| Formula | Space group | Case | Method | Remark | Result |
|---|---|---|---|---|---|
| cubic CdSe | F-43m, #216 | 1/6[11-2](111) slip, glide-set plane | LDA on r2SCAN geometries | not checked against measurements | unstable stacking fault energy γ_usf with relaxation only normal to the slip plane 669 mJ/m²; γ-surface energy at the full slip vector, atoms relaxed only perpendicular to the slip plane 9.9 mJ/m² |
| Si(100)-(2×1), with one OH and one H on each dimer, and every OH on the same side of the row | - | surface O atom (bonded to Si, and to Al of the adsorbate; level with the adsorbate-free surface's top heavy atom; one of 2 alike) beside the adsorbed product of the step O-H* + O-AlCl2* → (O)2AlCl* + HCl (earlier: AlCl3 monomer binds at O-H and loses Cl as HCl), coverage 0.85 per nm² | PBEsol ΔSCF on r2SCAN+rVV10 geometries | its lab check passed, but had no case like this; the product may have lower forms | O 1s BE (vs. E_vac of the adsorbate-free surface, one-point calibration to experiment) 535.72 eV |
| the reaction CH2C(C)C(C)CH* → CH2CC* + CHCC* on Ru(10-11) | - | - | RPBE//rev-vdW-DF2 | - | activation barrier relative to the adsorbed reactant 0.86 eV |
| a-InGaZnO4 (low density, 5.53 g/cc) | - | Ga atom (bonded to 4 O at 1.81 to 1.89 Å), quenched structure 7, no defects | LAK on r2SCAN geometries | such values missed their lab check; a learned potential made the glass | ⁷¹Ga quadrupolar coupling constant C_Q -13.7 MHz |